Simulation summary

Crystal  System  Functional  Remark  lg(k/s⁻¹), adsorbed state → TS, at 800 °C  lg(k/s⁻¹), adsorbed state → TS, at 1000 °C
H/Si(110)  reaction SiCl2(g) + H* → SiHCl2* (insertion in a surface bond) at a surface Si atom, 1.25 nm² cell  transition-state theory on rev-vdW-DF2//r2SCAN+rVV10  not checked against measurements  9.0  9.5